α-cristobalite SiO2(101) (Si-H density 4.9 nm⁻²), O atom (in HO2; bonded to H and O) of reacted O2 (turned into HO2 (with H from the slab, on Si)), adsorption density 0.61 nm⁻²
functional: r2SCAN ΔSCF on r2SCAN+rVV10 geometries
remark: not checked against measurements; other products may be lower
initial-state O 1s chemical shift referenced to O bonded to 2 H atoms in the free H2O molecule: 2.13 eV

pristine (0001) facet of hexagonal-phase La2O3, surface O atom (bonded to 4 La; 0.7 Å below the adsorbate-free surface's top heavy atom) beside intact adsorbed hexafluoroacetylacetone (enol), adsorption density 0.83 nm⁻²
functional: r2SCAN ΔSCF on r2SCAN+rVV10 geometries
remark: its lab check passed, but had no case like this; the substrate's O line converged slowly
O 1s initial-state shift vs. the substrate line: -0.22 eV

hydroxylated monoclinic HfO2(001), with 7.6 bridging OH per nm², O atom (bonded to C) of intact adsorbed CO, coverage 0.95 per nm²
functional: r2SCAN ΔSCF on r2SCAN+rVV10 geometries
remark: not checked against measurements
initial-state term of ΔEB(O 1s) relative to O attached to C in CO gas: 0.63 eV